We ran optB86b-vdW on r²SCAN geometries on Rh migration by the vacancy mechanism in Mo2C [Pbcn] (on Mo's site, paired with a vacancy of Mo, axes a < c < b, rich limits set by the pure elements or spontaneous vacancies, ignoring other compounds) (remark: the same calculation in r2SCAN missed its lab check; diffusion in real samples may be far faster) and found that its activation energy for diffusion including vacancy formation in the molybdenum-rich limit is 5.14 eV and its activation energy for diffusion including vacancy formation in the carbon-rich limit is 4.86 eV.